First-principles data

| compound | symmetry | theory | calculated E_g [eV] |
|---|---|---|---|
| Pb2TeO6 | P312 | HSE06 | 2.20 |
| CdBe4Te5 | I-4, No. 82 | HSE06 | 2.88 |
| SrCa2SiO5 | P-4c2, No. 116 | r2SCAN | 4.52 |
| MgHg4Te5 | I-4m2, No. 119 | HSE06 with spin-orbit coupling | 0.20 |